Simulation summary

Task: estimate the ωB97X-D3(BJ) result for the transition state of the gas-phase protolysis Cu(P(CH3)3)Cp + HCOOH → Cu(P(CH3)3)(HCOO) + CpH (singlet path).
Answer: Cu-C distance (breaking bond) 2.22 Å, Cu-C Mayer bond order (breaking bond) 0.70, H-O distance (breaking bond) 1.27 Å, H-O Mayer bond order (breaking bond) 0.41, Cu-O distance (forming bond) 2.05 Å and Cu-O Mayer bond order (forming bond) 0.34